DFT results

formula  case  functional  remark  initial-state Zn 1s binding-energy shift (relative to its element's mean in the defect-free film) [eV]  initial-state Zn 1s binding-energy shift (relative to the same atom without the defect) [eV]
low-density amorphous structure of InGaZnO4 at 4.75 grams per cubic centimetre  Zn atom (bonded to 5 O; to 4 O without the defect; 2.54 Å from the defect) at interstitial H (charge -1; as a hydroxyl; nearest metals Zn at 2.5 Å, Zn at 2.5 Å, Zn at 3.2 Å, Ga at 3.6 Å and In at 3.6 Å)  r²SCAN  not checked against measurements; a learned potential made the glass; metals trap two of the electrons, and in HSE06 such forms are almost never as stable as charge +1; without the cell's charged background, about 0.2 eV higher per unit of positive charge; with the core hole its sign may differ  -0.60  -0.08